{"formula": "hexagonal GdTmIn", "sg": "P6_3/mmc", "xc": "HISS", "calculated band gap [eV]": 0.00}
{"formula": "tetragonal Cs2NbOCl5", "sg": "I4mm", "xc": "HSE06", "calculated band gap [eV]": 3.49}
{"formula": "SrZn2Ga", "sg": "R-3m", "xc": "r2SCAN", "calculated band gap [eV]": 0.00}
{"formula": "orthorhombic Zn5SSe3Te", "sg": "Imm2", "xc": "AM05", "calculated band gap [eV]": 1.24}
{"formula": "rhombohedral CdNiC2O6", "sg": "R-3", "xc": "TASK", "calculated band gap [eV]": 2.80}
{"formula": "hexagonal KCaSb", "sg": "P6_3/mmc", "xc": "PBEsol", "calculated band gap [eV]": 0.35}
{"formula": "CaAuBi", "sg": "P63mc", "xc": "EV93", "calculated band gap [eV]": 0.00}
{"formula": "Be2Sn2P3As", "sg": "C2", "case": "-1.2% biaxial strain in the (001) plane", "xc": "PBEsol", "calculated band gap [eV]": 0.68}
{"formula": "orthorhombic CsNa2Bi", "sg": "Pmmn", "case": "uniaxially strained by -1.5% along [010], zero transverse strain", "xc": "HSE12s", "calculated band gap [eV]": 0.44}
{"formula": "CaPdGa2Si", "sg": "I4mm", "xc": "PBEsol", "calculated band gap [eV]": 0.00}
{"formula": "tetragonal AgVGe", "sg": "P4/nmm", "xc": "HSE06", "calculated band gap [eV]": 0.00}
{"formula": "rhombohedral Mg5ZnS3Se3", "sg": "R3", "xc": "TASK", "calculated band gap [eV]": 4.61}